{"formula": "α-Al2O3 with a hydroxylated (1-102) facet carrying terminal OH at 4.1 nm⁻² and bridged OH at 4.1 nm⁻²", "case": "surface Al atom (bonded to 5 O, and to Cl of the adsorbate; 1.6 Å below the adsorbate-free surface's top heavy atom) beside reacted HCl (split into Cl (on Al) and H (on O)), coverage 0.82 per nm²", "xc": "r2SCAN+rVV10", "remark": "other products may be lower", "shortest bond length Al-O [Å]": 1.84, "longest bond length Al-O [Å]": 2.07, "bond length Al-Cl (to the adsorbate) [Å]": 2.25}
{"formula": "amorphous GaZnO_x (Ga/Zn = 1/2)", "case": "O atom (bonded to 1 Ga and 3 Zn; 2.58 Å from the defect) at an O vacancy with one H 3.9 Å away (charge -1; as H on metal; the missing O was bonded to 4 Zn; the metals nearest to the vacant site are Zn at 1.6 Å, Zn at 1.8 Å, Zn at 1.9 Å, Zn at 2.1 Å and Zn at 2.9 Å)", "xc": "r2SCAN meta-GGA", "remark": "such values missed their lab check; a learned potential made the glass; it may ionize in a larger cell; metals trap two of the electrons, and in HSE06 such forms are almost never as stable as charge +1", "quadrupole coupling C_Q of ¹⁷O [MHz]": -3.30, "field-gradient asymmetry η": 0.56}